{"formula": "AgCu2In", "sg": "F-43m", "case": "at 2 GPa", "xc": "WC", "calculated band gap [eV]": 0.0}
{"formula": "cubic AgK2SbCl6", "case": "under an applied pressure of 4 GPa", "xc": "PET-OMat-S (machine-learned potential)", "volume [Å³/atom]": 27}
{"formula": "δ-MoN", "sg": "P63mc, no. 186", "case": "ε_biax = +1% in the (0001) plane", "xc": "DFT-LDA", "density of states within about 0.4 eV of the Fermi level [states/eV per atom]": 0.389, "energy relative to the unstrained cell [meV/atom]": 3.720, "mean in-plane stress, positive in tension [GPa]": 6.386}
{"formula": "AlB5N3P3", "sg": "Cm, no. 8", "case": "ε_biax = -2.4% in the (001) plane", "xc": "PET-OMAD-S+D3(BJ) (machine-learned potential)", "volume [Å³/atom]": 11}
{"formula": "Tb3Al", "sg": "Pm-3m", "case": "-2% uniaxial strain along [111]", "xc": "GGA-PBE", "density of states within about 0.2 eV of the Fermi level [states/eV per atom]": 4.123, "mean Fermi velocity [10⁵ m/s]": 0.782, "spin polarisation near the Fermi level [%]": -72.01, "largest spin moment on one atom [μB]": 5.743, "energy relative to the unstrained cell [meV/atom]": 2.820, "uniaxial stress, positive in tension [GPa]": -1.736}
{"formula": "GaCsS2-mC16", "case": "+2.4% (001) biaxial strain, out-of-plane dimension fixed", "xc": "GGA-PBE", "mean distance to the nearest neighbour [Å]": 2.695, "shortest distance from Ga to its first shell of neighbours [Å]": 2.329, "longest distance from Ga to its first shell of neighbours [Å]": 2.329}
{"formula": "SnLiS3", "sg": "P4mm, no. 99", "xc": "r2SCAN meta-GGA", "volume [Å³/atom]": 25}
{"formula": "WSeTe", "case": "two-dimensional crystal, under an in-plane biaxial strain of -1%", "xc": "PBE0@PBE", "calculated smallest direct gap [eV]": 2.916}
{"formula": "HfZrO4", "sg": "P-4m2, no. 115", "case": "ε_biax = -1% in the (001) plane", "xc": "GGA-PBE", "remark": "without LO-TO splitting", "top optical phonon [cm-1]": 662}
{"formula": "Ag2CoAl", "sg": "P3m1", "case": "at 2.5 GPa", "xc": "LAK", "remark": "doubtful", "mean Fermi velocity [10⁵ m/s]": 5.949}
{"formula": "Mn5Li2Si4O14", "sg": "P1, no. 1", "xc": "PBE+U", "lattice constant a [Å]": 5.550, "lattice constant b [Å]": 7.611, "lattice constant c [Å]": 8.017}
{"formula": "TiZrN2", "sg": "P-6m2, no. 187", "case": "initially P-6m2", "xc": "PET-OMAD-S (machine-learned potential)", "volume [Å³/atom]": 11}